## a-SiO₂ slab with 4.1 surface OH per nm², bis(ethylcyclopentadienyl)ruthenium adsorbed on a full inhibitor layer of 1,3-diisopropylimidazol-2-ylidene (bound by IiPr + H* → C9H17N2*; 0.7 per nm²), simulation cell cross-section 1.45 nm²
HSE06-D3(BJ)//r2SCAN+rVV10 results
remark: not checked against measurements; one patch of a glass that a learned potential made; the slab has a lower form
molecular adsorption energy (negative if bound): -0.96 eV